Calculated properties

Compound, System, Method, Remark, Result
M-phase (P21/c) HfO2 (111) film with 5 layers of metal ions and vacuum on both sides, 1 H2O adsorbed on each surface per 49 Å² cell, r2SCAN+rVV10, not checked against measurements; sensitive to the arrangement of H; the k-mesh can miss a band edge, "electron affinity from the bulk CBM, averaged over both surfaces 2.57 eV"
a free-standing (100) film of 2 cation layers cut from antipolar orthorhombic (Pbca) Hf0.5Zr0.5O2, "indexed on a 10.0 × 5.2 × 5.1 Å cell, Hf and Zr in alternate planes, bare", one-shot HSE06 on r2SCAN+rVV10 orbitals and geometries, not checked against measurements; the k-mesh can miss a band edge, "electron affinity from the bulk CBM, averaged over both surfaces 2.45 eV"
a free-standing (001) film of 6 cation layers cut from polar orthorhombic (Pca21) ZrO2, "polar axis c, with 1 × (NH2⁻ added on the positive face and H⁺ added on the negative face) per 27 Å² cell", HSE06 on r2SCAN+rVV10 geometries, not checked against measurements; sensitive to the arrangement of H; the k-mesh can miss a band edge, "electron affinity from the bulk CBM at the positive polar surface 0.67 eV; electron affinity (EA) based on the bulk conduction band edge, on the face with negative polarisation charge 2.01 eV"
"(11-20)-cut slab of B4 (wurtzite, P63mc) GaN with 7 cationic layers and vacuum on both sides", adsorbate-free, r2SCAN+rVV10, not checked against measurements; the k-mesh can miss a band edge, "electron affinity from the bulk CBM, averaged over both surfaces 3.83 eV"
free-standing (110)-cut membrane of rutile-structured TiO2 (P42/mnm) comprising 4 cationic layers, "cell: 2×1, cell area: 38 Å², NH3 uptake: 2 per face per cell", one-shot HSE06 on r2SCAN+rVV10 orbitals and geometries, not checked against measurements; sensitive to the arrangement of H; one-shot gaps come out too wide in this compound; the k-mesh can miss a band edge, electron affinity E_vac − E_C (avg. of both sides) 1.37 eV; computed E_gap (counting any surface states) 4.05 eV